DFT results

When BaAl2SiSe6 in P1 is calculated with SOGGA11 (remark: doubtful: it includes the strain energy of another functional's geometry), the formation energy is -0.93 eV per atom. When CuAg2C3N3S3 in Cm is calculated with LAK (remark: doubtful: it includes the strain energy of another functional's geometry), the formation energy is 0.06 eV per atom. We ran DFT (r2SCAN) on Ti3CuN in P63/mmc and found that its formation energy is -0.79 eV per atom. When Sr2AsPS6 in R3 is calculated with rVV10, the formation energy is -1.08 eV per atom. When Cu2TeI6 in R-3 is calculated with r2SCAN+D4, the formation energy is -0.37 eV per atom. We ran SevenNet-0 (machine-learned potential) on Ba3Lu4O9 in R32 and found that its formation energy is -3.32 eV per atom. We ran SOGGA11 on Hf4NbVC6 in C2/m and found that its formation energy is -1.09 eV per atom. When double perovskite Ba2MgTeO6 is calculated with DFT-PBEsol, the formation energy is -2.43 eV per atom. When TaNbCo2Si2 in P-4m2 is calculated with DFT-PBEsol, the formation energy is -0.69 eV per atom. When SrCaBr2 in R-3m is calculated with RPA@r2SCAN, the formation energy is -1.64 eV per atom. When lanthanum disilicide in P6/mmm is calculated with r2SCAN-L, the formation energy is -0.62 eV per atom. As measured, LaSi2 (I41/amd) has a formation enthalpy of -0.642 eV/atom (298 K). When AgInI4 in I-4 is calculated with PBEsol+D3, the formation energy is -0.79 eV per atom. When YAgTe2 in P-421m is calculated with DFT (r2SCAN), the formation energy is -1.11 eV per atom. When CaMg2In2N4 in Cm is calculated with DFT-PBEsol, the formation energy is -0.44 eV per atom. We ran PET-MAD-S 1.6 (machine-learned potential) on LaB2C2 in I4/mcm and found that its formation energy is -0.57 eV per atom. We ran DFT (r2SCAN) on AuZnGa in P-62m and found that its formation energy is -0.13 eV per atom.